Calculated properties

bare Cu(111) slab, bis(ethylcyclopentadienyl)ruthenium adsorbed on a full inhibitor layer of 2,2,6,6-tetramethyl-3,5-heptanedione (enol) (bound by Hthd → C11H19O2* + ½ H2; 1.3 per nm²), less one molecule per cell,, supercell area of 1.48 nm² | r²SCAN+rVV10 (remark: the inhibitors move aside, over an unknown barrier) | nearest-neighbour distance from the molecule's C to surface Cu 2.82 Å | height of the precursor Ru atom above the topmost heavy atom of the undisturbed layer -0.5 Å | net Bader charge of the adsorbed molecule -0.03 e